Computed values

1. tetragonal ReGa2Ge in P42/mnm, tetragonal: DFT-HSE06 calculated least direct gap 0.77 eV
2. tetragonal CsSbAs in I-4, tetragonal: r2SCAN+rVV10 magnetic moment 0.00 μB per atom
3. trigonal V4CP3 in P-3m1, trigonal: DFT-r2SCAN largest atomic moment 1.13 μB, magnetisation 0.00 T, size of the spin polarisation at Fermi level 0.00 %, lead of parallel spins over the best other order -41.2 meV per magnetic atom
4. TiVO4 in I41md: HSE06, on the structure from r2SCAN+U, of the electrons alone, at long wavelengths birefringence 0.033, refractive index 2.616